Computed values

| compound | symmetry | theory | result |
|---|---|---|---|
| Mg2Ga6Al | Amm2 | DFT (r2SCAN) | magnitude of e²qQ/h at the Al site 2.05 MHz; max. NQR freq. (Al) 0.605 MHz |
| Hf2ZrPd3 | P4/mmm | DFT (r2SCAN) | magnitude of e²qQ/h at the Zr site 6.94 MHz; max. NQR freq. (Zr) 2.08 MHz |